crystal	symmetry	system	theory	remark	result
GeSc4Se3	No. 139	point defect Sc_i^{0}, simulation box of 32 atoms	LDA	-	density of states within about 0.4 eV of the Fermi level 0.497 states/eV per atom
Pt2SnBi	Pmmn	-	PET-OMAD-S (machine-learned potential)	-	volume 21.3 Å³ per atom
HfS6SnTi	No. 8	-	PET-MAD-S 1.6+D3(BJ) (machine-learned potential)	-	bulk modulus 36 GPa
Co3Cu4Ni	No. 6	-	r2SCAN	-	calculated band gap 0.00 eV
Ga2STe4	No. 12	-	rev-vdW-DF2	doubtful: the cell and its end members may not have kept one structure	energy of mixing from Ga2Te5 and Ga2S5 in the C2/m structure 102.9 meV/atom
(101)-oriented TiV3 surface	No. 129	slab thickness = 8.7 Å	r2SCAN	-	work function 3.67 eV
(11-20)-oriented CGaNb2 MAX phase surface	-	slab thickness = 4.7 Å	optPBE-vdW	-	work function 3.81 eV
hematite (Fe2O3)	-	(11-20) surface plane, slab thickness = 4.7 Å	HSEsol	-	net moment 1.60 μB per atom
(100)-oriented Ir2NbTiY surface	No. 119	slab thickness = 6.5 Å	r2SCAN+SOC	-	work function 4.07 eV
(010)-oriented AlCuSSe surface	No. 9	slab thickness = 11.5 Å	HISS	-	ionization potential 6.67 eV
(110)-oriented Ir2VZn surface	No. 123	slab thickness = 5.9 Å	rev-vdW-DF2	-	work function 5.21 eV
Cd5Pb3S2Se2Te4	No. 69	-	r2SCAN	-	density 7.208 g/cm³; mean distance to the nearest neighbour 2.924 Å; lattice constant a 8.674 Å; lattice constant b 11.72 Å; lattice constant c 17.36 Å; mean distance from Pb to its 6 nearest neighbours 3.062 Å